According to DFT (r2SCAN), AlSn4(0 0 1) [#68] (film thickness 13.2 Å) has a calculated band gap of 0.00 eV.
At the DFT (PBEsol) level, Mg2Cd2S3Te(11-20) [#160] (film thickness 10.5 Å) shows an ionization energy of 5.59 eV.
According to hybrid DFT (HSE06), Au substituting for Cu (site 1 of 3) in Ca3Cu4 [R-3] (1 in 16) (remark: doubtful: it includes the strain energy of another functional's geometry) has a substitution energy of -1.38 eV.
At the hybrid DFT (HSE06) level, C substituting for P (site 1 of 4) in Ga3Al2NP4 [Cm] (1 in 12) shows a calculated widest gap near the Fermi level of 1.690 eV and a calculated gap between filled and empty levels of 0.000 eV.
According to DFT (r2SCAN), Ni3Si4 [#12] has a density of states within about 0.4 eV of the Fermi level of 0.306 states/eV per atom.
According to MS0, AgInHfS3(1 1 0) [#63] (film thickness 7.0 Å) has an ionization energy of 5.14 eV.
At the DFT (r2SCAN) level, RuPt [#129] shows a volume of 14.4 Å³/atom.
At the hybrid DFT (HSE06) level, the neutral H interstitial (H_{i}) in TaNbMoAl9 [#42] (36-atom supercell) shows a density of states within about 0.4 eV of the Fermi level of 0.239 states/eV per atom.
According to PET-MAD-S 1.6 (machine-learned potential), Ba substituting for Ca (next to 6 Au and 2 Pd) in Ca6PdAu5 [C2/m] (1 in 18) has a substitution energy of 0.40 eV.
At the DFT-LDA level, a substitutional Ni impurity at the Ir site (NiIr) (site 3 of 3) in RuIr3 [#12] (site fraction 1/24) (remark: doubtful: it includes the strain energy of another functional's geometry) shows a substitution energy of 0.33 eV.
According to HSE12s, a substitutional Sn impurity at the Cr site (SnCr) in AlB2-type chromium diboride [#191] (dopant: Sn, 5.56%) has a density of states within about 0.4 eV of the Fermi level of 0.179 states/eV per atom, a spin polarisation near the Fermi level of 1.20 %, a net spin moment of the cell of 42.58 μB and a largest spin moment on one atom of 2.798 μB.
At the DFT (PBEsol) level, a substitutional Cr impurity at the Mo site (CrMo) in MoNiP [#62] (site fraction 1/8) shows a lattice constant a of 5.745 Å, a lattice constant b of 3.615 Å, a lattice constant c of 6.884 Å, a mean distance from the doped site to its 15 nearest neighbours of 2.731 Å and a change in volume per atom of -0.705 %.
According to vdW-DF3-opt1, neutral antisite Si on the Ge sublattice (SiGe) in GeSi5 [#186] (Ge-rich case, periodic cell with 48 atoms) (remark: doubtful: it includes the strain energy of another functional's geometry) has a formation energy of -0.08 eV.
At the DFT (PBEsol) level, the (110) surface of HfZr4C4N [I4/mmm] (7.0 Å film) shows a density of states within about 0.2 eV of the Fermi level of 0.203 states/eV per atom.
According to DFT-LDA, C54 titanium digermanide(0 1 0) (film thickness 4.3 Å) has a work function of 4.68 eV.
At the DFT (PBEsol) level, double perovskite barium dysprosium niobate (remark: doubtful) shows a density of states within about 0.4 eV of the Fermi level of 0.455 states/eV per atom.
According to PBEsol+D3(BJ), a neutral Al monovacancy (VAl) in Zr6InAl [#200] (32-atom supercell) has a density of states within about 0.4 eV of the Fermi level of 1.091 states/eV per atom.
According to DFT-LDA, SrGa5(11-20) [#191] (film thickness 11.4 Å) has a work function of 3.56 eV.
According to hybrid DFT (HSE06), K3CrH6(1 1 0) [#225] (film thickness 11.9 Å) has a distance between the film's outermost nuclei of 11.03 Å and a shortest distance between two atoms of 1.721 Å.
At the DFT (PBEsol) level, the (0001) surface of Fe4CoAl2 [R-3m] (11.5 Å film) shows a work function of 4.44 eV.
According to LAK, neutral interstitial N (N_{i}) in Ca3NTe [#221] (40-atom supercell) has a density of states within about 0.4 eV of the Fermi level of 0.265 states/eV per atom.
According to DFT (PBEsol), CoNiCu2 [#156] has a lowest optical phonon at the zone centre (negative if imaginary) of 91.86 cm⁻¹.
At the DFT (PBEsol) level, hexagonal perovskite rubidium cobalt trichloride(11-20) (film thickness 13.8 Å) shows a surface energy of 0.16 J/m2.
According to r2SCAN-L, a neutral Ag monovacancy (VAg) (5-fold site) in LaAg2Al2 [#129] (supercell size: 40 atoms, reference: pure elements) (remark: doubtful: it includes the strain energy of another functional's geometry) has a formation energy of 0.75 eV.
At the rVV10 level, Ti3Mo2(0001) [#166] (film thickness 18.3 Å) shows a density of states within about 0.2 eV of the Fermi level of 1.277 states/eV per atom.
According to DFT (r2SCAN), HfMoGe [#62] has a lattice constant a of 6.984 Å, a lattice constant b of 3.529 Å, a lattice constant c of 8.312 Å, a density of 11.25 g/cm³, a mean distance to the nearest neighbour of 2.624 Å and a shortest distance between two atoms of 2.561 Å.
According to DFT-LDA, neutral interstitial Cl (Cl_{i}) in Na3InCl6 [#146] (30-atom supercell) has a net spin moment of the cell of 1 μB and a largest spin moment on one atom of 0.382 μB.
At the MACE-MPA-0 (machine-learned potential) level, Fe2Ni5 [#166] shows an elastic constant C44 of 70.95 GPa, a Poisson's ratio (Hill average) of 0.312, a longitudinal speed of sound in a polycrystal of 5.870 km/s, a transverse speed of sound in a polycrystal of 3.070 km/s and an elastic Debye temperature of 456.7 K.
According to DFT-LDA, a (110) film of Cs2LiFeCl6 (about 14 Å thick, with F for the outermost Cl) has a largest spin moment on one atom of 3.973 μB.
At the rVV10 level, RhNi3(1 1 1) [#221] (film thickness 8.2 Å) shows a surface energy of 2.08 J/m2.
According to DFT (PBEsol), a substitutional P impurity at the S site (PS) (site 1 of 5) in Cs2Ba3Cu2Sb2S10 [#2] (site fraction 1/20) has a substitution energy of 1.66 eV.
At the DFT (r2SCAN) level, Lu substituting for W in WAlO4 [Cmmm] (1 in 4) shows a lattice constant a of 6.416 Å, a lattice constant b of 6.538 Å, a lattice constant c of 2.967 Å, a mean distance from the doped site to its 6 nearest neighbours of 2.136 Å and a change in volume per atom of 4.772 %.